1. F_O in amorphous In-Ga-Zn-O (In:Ga:Zn = 2:2:1), Fermi level at the conduction band minimum, against ½F2 and ½O2: HSE06 (remark: a learned potential made the glass; not checked against measurements; some sites trap no further electrons; some of its traps are shallow in r2SCAN, and may ionise in a larger cell) SD of E_form over sites (charge state -1) 0.44 eV
2. V_O filled by two H in amorphous In-Ga-Zn-O, In:Ga:Zn = 1:3:2, Fermi level at the conduction band minimum, against ½O2 and ½H2: HSE06 (remark: a learned potential made the glass; not checked against measurements) SD of E_form over sites (charge state +2) 0.50 eV, SD of E_form over sites (charge state 0) 0.29 eV
3. an O vacancy holding two H in amorphous InGaZnO4 (cooled at 270 K/ps), Fermi level at the conduction band minimum, against ½O2 and ½H2: HSE06 (relaxed in HSE06) (remark: a learned potential made the glass; not checked against measurements) SD of E_form over sites (charge state +2) 0.53 eV, SD of E_form over sites (charge state 0) 0.71 eV
4. F_O in amorphous Ga-Zn oxide (Ga:Zn = 1:5), Fermi level at the conduction band minimum, against ½F2 and ½O2: HISS (remark: a learned potential made the glass; not checked against measurements; some of its traps are shallow in r2SCAN, and may ionise in a larger cell) SD of E_form over sites (charge state -1) 0.44 eV
5. O-site vacancy in 1:5 In:Zn amorphous oxide (cation atomic ratio), Fermi level at the conduction band minimum, against ½O2: HSE06 (remark: a learned potential made the glass; not checked against measurements; some of its traps are shallow in r2SCAN, and may ionise in a larger cell) SD of E_form over sites (charge state 0) 0.21 eV
6. interstitial hydrogen in amorphous indium gallium zinc oxide (In:Ga:Zn = 10:1:1), Fermi level at the conduction band minimum, against ½H2: HISS (remark: a learned potential made the glass; not checked against measurements) SD of E_form over sites (charge state +1) 0.33 eV, intersite standard deviation of the energy of formation at charge -1 (hydride centres only at charge -1) 0.47 eV
7. O vacancy occupied by a single H atom in amorphous In-Ga-Zn-O (In:Ga:Zn = 4:1:1), Fermi level at the conduction band minimum, against ½O2 and ½H2: HSE06 (remark: a learned potential made the glass; not checked against measurements) SD of E_form over sites (charge state +1) 0.35 eV
8. F_O in amorphous In-Ga-Zn-O (In:Ga:Zn = 1:2:1), Fermi level at the conduction band minimum, against ½F2 and ½O2: HSE06 (remark: a learned potential made the glass; not checked against measurements) SD of E_form over sites (charge state +1) 0.27 eV